Simulation summary

Ti7AlN2 (Fm-3m, cubic) by DFT (PBEsol) -> lowest zone-center optical phonon frequency (negative if imaginary) 97.45 1/cm
EuPtAl2 (R3m, rhombohedral) by DFT (PBEsol) -> lowest zone-center optical phonon frequency (negative if imaginary) 84.84 1/cm
Nb3VSi2Sn2 (P-6m2) by DFT (PBEsol) -> lowest zone-center optical phonon frequency (negative if imaginary) 54.90 1/cm
In2Al4N3As3 (Cm, monoclinic) by PET-OMAD-S (machine-learned potential) -> lowest zone-center optical phonon frequency (negative if imaginary) 45.33 1/cm
HfTi3CrC5 (R3m, rhombohedral) by PET-OMat-S (machine-learned potential) -> lowest zone-center optical phonon frequency (negative if imaginary) 88.07 1/cm
Mg3Bi2S2Cl8 (C2/m, monoclinic) by SevenNet-l3i5+D3(BJ) (machine-learned potential) -> lowest zone-center optical phonon frequency (negative if imaginary) -64.93 1/cm
FeZn6 (Fm-3m, cubic) by DFT (PBEsol) -> lowest zone-center optical phonon frequency (negative if imaginary) 56.26 1/cm
CsInCdCl6 (P312, trigonal) by DFT-LDA -> lowest zone-center optical phonon frequency (negative if imaginary) 25.06 1/cm
MoPt5Cu4 (P4/mmm, tetragonal) by EAM (force field) -> lowest zone-center optical phonon frequency (negative if imaginary) 36.22 1/cm
Ta3Fe5 (R32, rhombohedral) by MACE-MPA-0 (machine-learned potential) -> lowest zone-center optical phonon frequency (negative if imaginary) 72.06 1/cm
Ti4MoIr3 (I4/mmm) by DFT (PBEsol) -> lowest zone-center optical phonon frequency (negative if imaginary) 100.8 1/cm
La3Al15Zr5O37 (Cc, monoclinic) by MACE-MPA-0 (machine-learned potential) -> lowest zone-center optical phonon frequency (negative if imaginary) 52.01 1/cm
Tl2Cu2TiSe4 (C2/m, monoclinic) by SevenNet-0 (machine-learned potential) -> lowest zone-center optical phonon frequency (negative if imaginary) -91.91 1/cm
Ti3Se5 (C2/c, monoclinic) by MACE-MPA-0 (machine-learned potential) -> lowest zone-center optical phonon frequency (negative if imaginary) 55.38 1/cm
OsP4 (C2221) by DFT (PBEsol) -> lowest zone-center optical phonon frequency (negative if imaginary) 128.7 1/cm
ordered Cd0.2Hg0.8Se0.4Te0.6 (C2/m, monoclinic) by SevenNet-0 (machine-learned potential) -> lowest zone-center optical phonon frequency (negative if imaginary) -51.46 1/cm
Ga8P7Sb (I-42m) by PET-OMat-S (machine-learned potential) -> lowest zone-center optical phonon frequency (negative if imaginary) 69.24 1/cm
MnCr3Te4 (P-42m, tetragonal) by PET-OMat-S (machine-learned potential) -> lowest zone-center optical phonon frequency (negative if imaginary) 31.02 1/cm
FePdNi6 (P4/mmm) by PET-OMat-S (machine-learned potential) -> lowest zone-center optical phonon frequency (negative if imaginary) 135.0 1/cm
C4H12Cl2CoN20 (P4nc, tetragonal), at 16 GPa by r2SCAN meta-GGA -> lowest zone-center optical phonon frequency (negative if imaginary) 65.98 1/cm
BaCdPF (P4/nmm, tetragonal) by SevenNet-0 (machine-learned potential) -> lowest zone-center optical phonon frequency (negative if imaginary) 45.92 1/cm
Li3YAs2 (P-3m1, trigonal) by DFT (PBEsol) -> lowest zone-center optical phonon frequency (negative if imaginary) 128.8 1/cm
Pb3S2Te (P63mc) by SevenNet-0 (machine-learned potential) -> lowest zone-center optical phonon frequency (negative if imaginary) 12.94 1/cm
SnSi4C5 (R3m) by GFN1-xTB (tight binding) -> lowest zone-center optical phonon frequency (negative if imaginary) 88.37 1/cm
Pb2TiSnO6 (P4/mmm, tetragonal) by MACE-MPA-0 (machine-learned potential) -> lowest zone-center optical phonon frequency (negative if imaginary) -166.2 1/cm
Zr4TaC4 (I4/m) by DFT (PBEsol) -> lowest zone-center optical phonon frequency (negative if imaginary) 140.5 1/cm
C2H4N4 (P2_1/c, monoclinic) by rVV10 -> lowest zone-center optical phonon frequency (negative if imaginary) 40.23 1/cm
MgMnSe2 (P-4m2, tetragonal) by DFT (PBEsol) -> lowest zone-center optical phonon frequency (negative if imaginary) 64.14 1/cm
Nb6NiAg (Pm-3, cubic) by DFT (PBEsol) -> lowest zone-center optical phonon frequency (negative if imaginary) 99.04 1/cm
Mg4Ir8Al3Si (Pm-3m, cubic) by SevenNet-l3i5 (machine-learned potential) -> lowest zone-center optical phonon frequency (negative if imaginary) 83.37 1/cm
ZrRhAgSn (F-43m, cubic) by DFT (PBEsol) -> lowest zone-center optical phonon frequency (negative if imaginary) 94.94 1/cm
EuAgAl3 (I4mm, tetragonal) by r2SCAN meta-GGA -> lowest zone-center optical phonon frequency (negative if imaginary) 87.17 1/cm